First-principles data

[DFT (PBEsol)] Ni2 Ru1 Si3 (P4/mmm, No. 123) (remark: without LO-TO splitting): highest-frequency Γ mode without LO–TO splitting = 416 1/cm
[hybrid DFT (HSE06)] Co3 Mo2 Ni1 (P-6m2, No. 187) (remark: doubtful; without LO-TO splitting): highest-frequency Γ mode without LO–TO splitting = 420 1/cm
[MACE-MPA-0 (machine-learned potential)] TiPd5Si4 (P4/mmm) (remark: without LO-TO splitting): highest-frequency Γ mode without LO–TO splitting = 268 1/cm
[SevenNet-0 (machine-learned potential)] Au3 Zn2 (Immm, No. 71), at the lattice parameters of Au3Cu2 (remark: doubtful: it relaxed to a cell whose proportions differ from the given one's by over 8%; without LO-TO splitting): highest-frequency Γ mode without LO–TO splitting = 163 1/cm
[DFT (PBEsol)] Nb4 Ni1 Pd3 Ta4 (I4mm, No. 107) (remark: without LO-TO splitting): highest-frequency Γ mode without LO–TO splitting = 252 1/cm
[DFT (r2SCAN)] As5 B2 Ga3 (Imm2, No. 44) (remark: without LO-TO splitting): highest-frequency Γ mode without LO–TO splitting = 604 1/cm
[DFT (r2SCAN)] Po1 Sn1 (F-43m, No. 216) (remark: without LO-TO splitting): highest-frequency Γ mode without LO–TO splitting = 98 1/cm
[MACE-MPA-0 (machine-learned potential)] Pd1 Ti1 Zr1 (P4/nmm, No. 129), biaxially strained by -1.6% in the (001) plane (remark: without LO-TO splitting): highest-frequency Γ mode without LO–TO splitting = 281 1/cm